Calculated properties

According to HSE06, Ca24Ru5MoO36 in P-3 has a calculated band gap E<sub>g</sub> of 0.4 eV.

At the G₀W₀@r2SCAN (with r2SCAN's spin-orbit coupling added) level, Cd<sub>3</sub>ZnTe<sub>4</sub> in P-43m, cubic shows a calculated lowest direct energy gap at the G0W0 level including spin–orbit interaction of 1.63 eV and a calculated E<sub>g</sub>,dir − E<sub>g</sub> (G0W0+SOC) of 0.00 eV.

At the r2SCAN level, interstitial O in HfTiPd6 in P63/mmc shows a binding energy of an extra oxygen atom to the host lattice of 1.30 eV, a ΔV<sub>rel</sub>(O_i) of 11.1 Å3 and a change in total magnetic moment of the cell on adding one O atom of 0.00 μB.

According to r2SCAN, CrVO4-type InPO4 in Cmcm has a crystal density of 4.78 g cm⁻³, an energy relative to competing phases of -60 meV/atom and a cohesive energy of the solid of 5.09 eV/atom. When it is measured, the density is 4.9 g/cm³ (orthorhombic, 298 K).

At the r2SCAN+U+rVV10 level, the (201) facet of Ni<sub>3</sub>O<sub>4</sub> in Cmmm, orthorhombic shows an E<sub>vac</sub> − E<sub>CBM</sub> (semilocal DFT) of 5.30 eV and an ionization potential (semilocal DFT) of 6.45 eV.

At the r2SCAN level, Sc3Te2Se2 in C2/m shows an E<sub>form</sub> of -1.7 eV/atom.

According to r2SCAN, Mg<sub>6</sub>HfS<sub>8</sub> in Fm-3m, cubic has a bulk elastic modulus of 69 GPa.

According to r2SCAN, BaCu4S4 in I4/m has a V/N of 19 Å^3/atom.